DFT results

At the SCAN level, GaAlAs2 in P3m1 (+0.5% biaxial strain in the (0001) plane) shows an energy relative to the unstrained structure of 0.604 meV/atom and a mean in-plane stress (negative in compression) of 0.879 GPa.
According to HSE12+SOC, Hf2TaV3N6 in R32 has a near-Fermi-level density of states (DOS, window half-width ≈ 0.4 eV) of 0.283 states/eV per atom.
According to PBEsol, Pb6CdSTe6 in R3m has a CBM effective mass of 0.15 m_0.
According to r2SCAN, Y2LuAlS6 in R3 (on the lattice of Y2ScAlS6) (remark: without LO-TO splitting) has a highest optical phonon frequency at Γ of 361 1/cm.